Simulation summary

LiCd2GaSe3S (Cm, No. 8), Cm order with 50% unlike pairs by PET-OMat-S+D3(BJ) (machine-learned potential) => ΔEf -0.75 eV atom⁻¹
Pb2CdZnSe4 (Pm, No. 6) by rMS-RPBEl => hole eff. mass (directional harmonic avg.) 0.636 m0
SnWS4 (R3m, No. 160) by r²SCAN+rVV10 => bulk modulus K 47 GPa
ZrTiZnGa (I-4m2) by DFT (r2SCAN) => volume 16.9 Å3/atom
Rb2CsRuF6 (Fm-3m, No. 225) by DFT (r2SCAN) (remark: doubtful: the average over energy may be far from the value at the Fermi level itself, and can even change the other way) => D(E) averaged from about 0.2 eV below to about 0.2 eV above EF 0.822 states/eV per atom
Sn5S2Se2Te (R3m, No. 160) by DFT (PBEsol) => volume 26.1 Å3/atom
alpha-oxygen by HSE06+D3(BJ) => hole eff. mass (directional harmonic avg.) 4.773 m0, maximum atom-resolved spin moment 0.834 Bohr magnetons
C10H16N2O3Te4 (C2/c, No. 15) by rVV10 => ΔEf -0.07 eV atom⁻¹
Ni3Au (I4/mmm, No. 139), on the lattice of Ni3Cu by hybrid DFT (HSE06) (remark: doubtful: the run may have ended in a false, metastable or unconverged electronic or spin state) => D(E) averaged from about 0.2 eV below to about 0.2 eV above EF 0.345 states/eV per atom, spin polarization near the Fermi level -44.49 %, maximum atom-resolved spin moment 0.915 Bohr magnetons
YLuAl2O6 (P-3m1) by hybrid DFT (HSE06) => calculated min. direct gap 5.689 eV
VMo2NbO8 (P2/m, No. 10), +1% biaxial strain in the (100) plane by revTPSS => D(E) averaged from about 0.4 eV below to about 0.4 eV above EF 0.599 states/eV per atom
Nb4CuTe8 (F-43m) by PET-OMat-S (machine-learned potential) => frequency of the lowest Γ-point optical mode (negative values denote imaginary frequencies) 41.24 1/cm
Rb2CaMgBi2 (P-4m2) by hybrid DFT (HSE06) => average electron effective mass 0.11 m0
Ti2Cu3Ru (Cmmm, No. 65) by HSE12s => D(E) averaged from about 0.2 eV below to about 0.2 eV above EF 0.599 states/eV per atom
Sr2ZrPbO6 (P2_1/c, No. 14) by DFT (r2SCAN) => ΔEf -2.81 eV atom⁻¹
B4Al2PSb5 (P3m1, No. 156) by DFT (PBEsol) => calculated E_gap 0.00 eV
TaCr2CN2 (P3m1, No. 156) by DFT (r2SCAN) => volumetric mass density 9.820 g/cm^3, avg. NN distance rNN 2.071 Å, lattice constant a 2.805 Å, lattice parameter c 8.064 Å, Cr-site bond length averaged over the 6 nearest neighbours 2.049 Å
PdTa2O6 (P42/mnm) by LAK => D(E) averaged from about 0.4 eV below to about 0.4 eV above EF 0.485 states/eV per atom
MgTiRh4Zn2 (P4/mmm, No. 123), P4/mmm order with 33% unlike pairs by DFT (r2SCAN) => D(E) averaged from about 0.4 eV below to about 0.4 eV above EF 0.343 states/eV per atom, total energy minus that of the P4/mmm configuration in which 100% of pairs are unlike 9.706 meV per atom
Zr4Fe7Ge6 (Im-3m, No. 229) by DFT (PBEsol) (remark: doubtful) => net spin moment 0.28 μB per atom
SbCl5 (P63/mmc), at 1 GPa by HSE06+D3 => calculated E_gap 2.97 eV
hexagonal close-packed elemental tin by MACE-MPA-0 (machine-learned potential) => Voigt–Reuss–Hill shear modulus 4.66 GPa, polycrystalline Young's modulus (Hill) 13.53 GPa, structural energy difference relative to the I4/mmm form -4.46 meV per atom, Poisson's ratio (Voigt–Reuss–Hill average) 0.452, longitudinal acoustic velocity (polycrystalline average) 2.732 km s⁻¹, isotropic aggregate VS 0.806 km s⁻¹; vs experiment: Sn (I41/amd): Young's modulus = 45 GPa (approximate), Poisson's ratio = 0.34 (polycrystal, rolled), longitudinal speed of sound = 3380 m/s (293 K), transverse speed of sound = 1.67 km/s (293 K, isotropic solid); Sn (tetragonal, I41/amd): shear modulus = 18.4 GPa
Er3GaO (Pm-3m, No. 221) by MACE-MPA-0 (machine-learned potential) => ΔEf -1.47 eV atom⁻¹
GaAlBSb3 (Cm) by DFT (r2SCAN) => isotropic aggregate VS 2.887 km s⁻¹, Debye characteristic temperature from elastic data 324.9 K